According to harmonic transition-state theory on rev-vdW-DF2, the reaction Ir(acac)3* + O* → Ir(acac)2* + CH3C(O)2CHC(CH3)O* on Ir(111) (acac: acetylacetonate) (remark: this method missed its lab check on barriers; the path may rise further; the barrier may be far too high, as the path may not begin at the reactant's lowest pose; only an estimate, as no saddle converged) has a log10 of the forward rate coefficient in s⁻¹ per surface site at 200 °C, for unit coverages of the reactants of -7.8, a log10 of the forward rate coefficient in s⁻¹ per surface site at 300 °C, for unit coverages of the reactants of -4.1, a log10 of the forward rate coefficient in s⁻¹ per surface site at 400 °C, for unit coverages of the reactants of -1.6 and a 300 °C reverse rate constant per site at unit coverages, log10(k/s⁻¹) of -11.2.